## AuIrS<sub>2</sub> (space group No. 166), +2% uniaxial strain along [0001]
PBEsol results
average volume per atom: 18.9 Å³ per atom

## CsKNa<sub>2</sub>S<sub>2</sub> (space group No. 99)
HSE06 results
average volume per atom: 28.5 Å³ per atom

## Ta<sub>8</sub>AlGaGe<sub>2</sub> (space group No. 89), +1.2% biaxial strain in the (001) plane
PET-OMAD-S (machine-learned potential) results
lowest ω<sub>opt</sub>(Γ) (< 0 if imaginary): 87.54 1/cm

## Cu3Au-type VPt<sub>3</sub>, +1.5% uniaxial strain along [001]
r²SCAN results
remark: without LO-TO splitting
maximum zone-center phonon frequency (no LO-TO splitting): 186 1/cm